DFT results

* trigonal RbMoSeO6 (P312), +3% strain along [11-20], no Poisson relaxation: DFT-HSE06 computed energy gap 0.00 eV